LaCd, (110) film, about 11 Å thick
functional: AM05
average DOS within approximately ±0.2 eV of the Fermi level: 1.067 states/eV per atom

tetragonal B2 Nb3 (P4/mbm)
functional: r2SCAN+rVV10
average DOS within approximately ±0.2 eV of the Fermi level: 0.262 states/eV per atom

orthorhombic ordered Ta$_{0.5}$Nb$_{0.5}$Ga$_{3}$(110) slab (Cmme), 11.5 Å thick layer
functional: PBE
average DOS within approximately ±0.2 eV of the Fermi level: 0.526 states/eV per atom

hexagonal C6 Li1(10$\bar{1}$0) slab (P6/mmm), 14.9 Å thick layer
functional: PBEsol
average DOS within approximately ±0.2 eV of the Fermi level: 0.243 states/eV per atom

monoclinic Rh1 Ru1 (C2)
functional: r2SCAN
average DOS within approximately ±0.2 eV of the Fermi level: 0.899 states/eV per atom

fluorite-type platinum dialuminide(111) slab, 10.2 Å thick layer
functional: PBEsol
remark: doubtful
average DOS within approximately ±0.2 eV of the Fermi level: 0.402 states/eV per atom

nickel monosilicide (NiSi), (001)-oriented slab, thickness ≈ 11 Å, Pd substituted for the outermost Ni
functional: PBE
average DOS within approximately ±0.2 eV of the Fermi level: 0.334 states/eV per atom

rock salt tantalum(IV) carbide(001) slab, 11.2 Å thick layer
functional: WC
average DOS within approximately ±0.2 eV of the Fermi level: 0.333 states/eV per atom

cubic Au1 Cd1 Sb1 (F$\bar{4}$3m)
functional: PBE+D3(BJ)
average DOS within approximately ±0.2 eV of the Fermi level: 0.305 states/eV per atom
average band velocity magnitude at E$_{F}$: 8.898 10⁵ m/s

orthorhombic Fe1 Ni2 Zn1(110) slab (Pmmm), 8.1 Å thick layer
functional: PBEsol
average DOS within approximately ±0.2 eV of the Fermi level: 0.729 states/eV per atom
spin polarization near E$_{F}$: -50.50 %
highest spin magnetic moment among all atomic sites: 2.833 μB

rock-salt InP (Fm-3m), (001) surface, 10.9 Å film
functional: PBE
remark: doubtful
average DOS within approximately ±0.2 eV of the Fermi level: 0.499 states/eV per atom

cubic In1 Pd3(111) slab (Pm$\bar{3}$m), 6.8 Å thick layer
functional: LDA
average DOS within approximately ±0.2 eV of the Fermi level: 0.816 states/eV per atom

orthorhombic Co1 Si1 Ti1(100) slab (Pnma), 12.2 Å thick layer
functional: PBEsol
average DOS within approximately ±0.2 eV of the Fermi level: 0.968 states/eV per atom

Co2 Pd1, (110)-oriented slab, slab thickness ca. 7 Å, Miller indices {100} in the underlying cubic lattice, Cu substitution at the outermost Pd positions
functional: PBE
average DOS within approximately ±0.2 eV of the Fermi level: 0.911 states/eV per atom
spin polarization near E$_{F}$: -66.75 %
highest spin magnetic moment among all atomic sites: 1.889 μB

Si2C (C2221), (010) surface, 11.0 Å film
functional: BLYP
remark: doubtful: the cells may differ in a second way, such as a distortion that only some of them made, so their differences needn't come from the stated change
average DOS within approximately ±0.2 eV of the Fermi level: 0.214 states/eV per atom

hcp aluminium(10$\bar{1}$0) slab, 7.4 Å thick layer
functional: r2SCAN
remark: doubtful
average DOS within approximately ±0.2 eV of the Fermi level: 0.384 states/eV per atom